Computed values

[GW (G0W0@r2SCAN)] SiH₈ (I4̄m2): calculated smallest direct gap = 11.59 eV
[r2SCAN meta-GGA] Zr₂Pd₂InP (I4̄2d) (remark: doubtful): electron effective mass = 0.55 electron masses
[GW (G0W0@r2SCAN)] LiBa₄Nb₃O₁₂ (Im3̄m): calculated smallest direct gap = 4.292 eV, median energy of the optical transitions = 9.688 eV
[HSE06 hybrid DFT] In₄CuO₇ (C2/m), at 16 GPa: density of states within about 0.4 eV of the Fermi level = 0.044 states/eV per atom
[r2SCAN meta-GGA] Sc₄SiGeS₂ (P2/m): lattice constant a = 6.528 Å, lattice constant b = 3.770 Å, lattice constant c = 6.675 Å, density = 3.686 g/cm³, mean distance to the nearest neighbour = 2.684 Å, β of the conventional cell = 109.0 °
[DFT (PBEsol)] MgHg₂Te₃ (Imm2): formation energy = -0.36 eV per atom
[LAK] W2TiO6 (P-6m2): density of states within about 0.2 eV of the Fermi level = 0.198 states/eV per atom
[r2SCAN+rVV10] CuSn3O4 (P4mm), +1% biaxial strain in the (001) plane: volume = 16.4 Å³ per atom
[HISS] RuPd₄PtSi₃ (Amm2): calculated band gap = 0.00 eV
[r2SCAN+rVV10] Cr₄Al₂₃ (P6₃/mmc): density of states within about 0.4 eV of the Fermi level = 0.462 states/eV per atom
[rVV10] C₆H₁₂N₂O₄ (P1̄), at 2 GPa: calculated smallest direct gap = 2.984 eV
[PBEsol+SOC] ψ-Au₃In₂: density of states within about 0.2 eV of the Fermi level = 0.281 states/eV per atom
[r2SCAN meta-GGA] VFe₂Ni₅ (I4/mmm) (remark: doubtful): lowest optical phonon at the zone centre (negative if imaginary) = 122.2 cm⁻¹
[rev-vdW-DF2] Hf₃Sn₃S₂Se₁₀ (Cm): volume = 25.4 Å³ per atom
[r2SCAN meta-GGA] Ti₂PdNiSi₄ (Pm), -3.6% uniaxial strain along [010], other dimensions held: mean distance to the nearest neighbour = 2.426 Å, shortest distance from Si to its first shell of neighbours = 2.357 Å, longest distance from Si to its first shell of neighbours = 2.874 Å
[DFT (PBEsol)] FeMnPtAu5 (Pmm2): calculated band gap = 0.00 eV